DFT results

Calculations on Ba₂Zn₃InGe₄ in P4̄m2 with DFT (r2SCAN) yield an imaginary dielectric function ε2 (interband only) at 0.5 eV of 15, an imaginary dielectric function ε2 (interband only) at 0.75 eV of 12, an imaginary dielectric function ε2 (interband only) at 1 eV of 12, an imaginary dielectric function ε2 (interband only) at 1.25 eV of 15, an imaginary dielectric function ε2 (interband only) at 1.5 eV of 17 and an imaginary dielectric function ε2 (interband only) at 2 eV of 22. Calculations on TiNi (nitinol) in Pnma with DFT (r2SCAN) yield an imaginary dielectric function ε2 (interband only) at 3 eV of 21 and an imaginary dielectric function ε2 (interband only) at 5 eV of 11. With DFT (r2SCAN), we obtain for Y₂AuGe₂ in P4/mbm an imaginary dielectric function ε2 (interband only) at 3 eV of 15 and an imaginary dielectric function ε2 (interband only) at 5 eV of 9.1. Calculations on Ca₂MgNi₂ in C2/c with DFT (r2SCAN) yield an imaginary dielectric function ε2 (interband only) at 3 eV of 9.5 and an imaginary dielectric function ε2 (interband only) at 5 eV of 2.0.